DFT results

| formula | case | functional | remark | result |
|---|---|---|---|---|
| decomposition of N(CH3)2* to CH3NCH2* + H* over silicon-terminated NbSi2(10-12) with preadsorbed nitrogen (5.9 atoms/nm²) | slab area 1.53 × 10⁻¹⁴ cm² per cell | optB88-vdW//rev-vdW-DF2 | the same calculation in rev-vdW-DF2 missed its lab check on clean surfaces' barriers; the surface itself rearranges; the layer has a lower arrangement that the search missed; the barrier may be too low, as DFT didn't follow the whole path | activation barrier from the adsorbed reactant 1.25 eV |
| Rh(acac)3* → Rh(CH3C(O)CHC(CH2)O)(acac)2* + H* on acac-modified Rh(211) (acac coverage 1.1 nm⁻²) | 1.78 nm² cell, acac: acetylacetonate | RPBE//rev-vdW-DF2 | the barrier may be too high, as the path starts above the reactants' lowest state; the reactant is unbound in this method, so this means little | activation barrier from the adsorbed reactant 2.03 eV |
| surface reaction Al(C2H5)2(CH3O)* → Al(C2H5)(CH3O)* + C2H5* over Al-terminated D0_23-ZrAl3(110) | - | r2SCAN+rVV10//rev-vdW-DF2 | the same calculation in rev-vdW-DF2 missed its lab check | activation barrier from the adsorbed reactant 0.04 eV; energy of the transition state relative to the gas-phase reactant -2.23 eV |
| elementary step CH3CH2CH3* + * → CH3CH2CH2* + H* on Ni2Al3(10-11) with Al termination | - | rev-vdW-DF2 | this method missed its lab check | activation barrier from the adsorbed reactant 1.09 eV; energy of the transition state relative to the gas-phase reactant 0.79 eV |
| surface step Al(C2H5)3(ads) → Al(C2H5)2(ads) + C2H5(ads) on Al/Rh-terminated RhAl(110) with a preadsorbed PF3 coverage of 3.0 nm⁻² | slab area 1.01 × 10⁻¹⁴ cm² per cell | RPBE//rev-vdW-DF2 | a bond is so stretched that an adsorbate may be little more than its pieces; the layer rearranges into a higher form than its reference, and a lower one may exist; an adsorbed state may be short-lived; it may split as it lands; the reactant is unbound in this method, so this means little | activation barrier from the adsorbed reactant 0.28 eV |
| bond-breaking step CH3CH(CH3)OH* → CH3C(CH3)OH* + H* on chlorine-precovered ruthenium (0001), 5.9 Cl nm⁻² | slab area 1.02 × 10⁻¹⁴ cm² per cell | r2SCAN+rVV10//rev-vdW-DF2 | the same calculation in rev-vdW-DF2 missed its lab check on clean surfaces' barriers; the barrier may be too high, as the path starts above the reactants' lowest state; the barrier may be too low, as DFT didn't follow the whole path | activation barrier from the adsorbed reactant 1.60 eV; energy of the transition state relative to the gas-phase reactant 0.41 eV |
| elementary step *SiH3Cl → *SiH3 + *Cl on Si-terminated C54-TiSi2(111) in the presence of 10.3 preadsorbed CH3 per nm² | slab area 1.36 × 10⁻¹⁴ cm² per cell | RPBE//rev-vdW-DF2 | the surface itself rearranges; the layer rearranges into a lower form than its reference; the layer has a lower arrangement that the search missed; counts from the reactant's rearranged layer; the top may be too high, as its layer is in a higher form than the reactant's; may include a further rebuilding of the surface; the barrier may be too low, as DFT didn't follow the whole path; the reactant is unbound in this method, so this means little | activation barrier from the adsorbed reactant 3.42 eV |
| bond-breaking step (CH3)2NNH2* → CH3N(CH2)NH2* + H* on iodine-precovered molybdenum (110), 5.3 I nm⁻² | slab area 1.12 × 10⁻¹⁴ cm² per cell | RPBE//rev-vdW-DF2 | the barrier may be too high, as the path starts above the reactants' lowest state; the reactant is unbound in this method, so this means little | activation barrier from the adsorbed reactant 1.39 eV |
| fragmentation of surface-bound Si3H8 into SiH3SiH2 and SiH3 adsorbates on Si-terminated TaSi2(10-12) after preadsorption of 7.9 × 10¹⁴ Br atoms/cm² | slab area 1.53 × 10⁻¹⁴ cm² per cell | optB88-vdW//rev-vdW-DF2 | the same calculation in rev-vdW-DF2 missed its lab check on clean surfaces' barriers; the surface itself rearranges; an adsorbed state may be short-lived; it may split as it lands; the layer has a lower arrangement that the search missed; the layer rearranges into a higher form than its reference, and a lower one may exist; may include a further rebuilding of the surface; only an estimate, as no saddle converged | activation barrier from the adsorbed reactant 2.72 eV |
| ligand-loss step in which adsorbed Cu(P(CH3)3) sheds its P(CH3)3 ligand, which stays adsorbed, leaving Cu*, on η2-CuAl(001) terminated by both Al and Cu (axes b < c < a) | - | rev-vdW-DF2 | this method missed its lab check | activation barrier from the adsorbed reactant 0.83 eV |
| reaction Ir(EtCp)(cod)* → Ir(EtCp)* + cod* on Ir(111) precovered with 0.6 (EtCp) per nm² | 1.61 nm² cell, cod: 1,5-cyclooctadiene | r2SCAN+rVV10//rev-vdW-DF2 | the same calculation in rev-vdW-DF2 missed its lab check on clean surfaces' barriers; a lower path, on which other bonds change too, may exist; DFT didn't follow the whole path | activation barrier from the adsorbed reactant 2.01 eV; energy of the transition state relative to the gas-phase reactant 0.44 eV |
| OH* decomposition into H* and O* on the Si-terminated (112) surface of the tetragonal polymorph of WSi2 precovered with 14.5 O atoms per nm² | slab area 1.24 × 10⁻¹⁴ cm² per cell | r2SCAN+rVV10//rev-vdW-DF2 | the same calculation in rev-vdW-DF2 missed its lab check on clean surfaces' barriers; the surface itself rearranges; the layer rearranges into a higher form than its reference, and a lower one may exist; the layer has a lower arrangement that the search missed; the layer rearranges into a lower form than its reference; may include a further rebuilding of the surface | activation barrier from the adsorbed reactant 2.04 eV |